According to DFT-PBEsol, Cu-site Ge in orthorhombic CuAl2O4 (copper aluminum oxide) in Fddd, No. 70 (sublattice concentration 1/4) has an electronic DOS in a window of about ±0.4 eV centered on the Fermi energy of 0.396 states/eV per atom, a spin polarization ratio near the Fermi energy of -45.70 %, a M_tot per cell of 1 μ_B and a highest spin moment of any atom of 0.294 μ_B.

According to DFT-HSE06, orthorhombic La4AsPTe2 in Pmm2, No. 25 has an electronic DOS in a window of about ±0.4 eV centered on the Fermi energy of 0.309 states/eV per atom, a G_VRH of 36.49 GPa, a Hill Young's modulus EH of 92.08 GPa, a Γ-point frequency of the computational cell's topmost phonon branch of 254.6 1/cm, an E_mix (ref. La2AsTe and La2PTe, both Pmmn) of 1.786 meV per atom and a Poisson's ratio (Voigt–Reuss–Hill average) of 0.262.